Calculated properties

BEEF-vdW predicts that a W atom occupying a Mo lattice site (W_Mo) in intermetallic MoMn2Ga (No. 123) (doped with 25% tungsten) has a density of states within about 0.4 eV of the Fermi energy of 0.957 states/eV per atom, a spin polarization near the Fermi level of -34.55 % and a largest atomic spin magnetic moment of 0.424 μB. rVV10 gives an Al atom occupying an In lattice site (Al_In) (site 1 of 2) in indium telluride In3Te4 (No. 166) (site fraction 1/12) (remark: doubtful) a density of states within about 0.4 eV of the Fermi energy of 0.326 states/eV per atom. r²SCAN gives Ba substituting for La in LaPd5P (P4/mmm) (1 in 4) a density of states within about 0.4 eV of the Fermi energy of 0.340 states/eV per atom. LAK gives Cu substituting for Co in Co2AuSn4 (R-3m) (1 in 8) a density of states within about 0.4 eV of the Fermi energy of 0.464 states/eV per atom.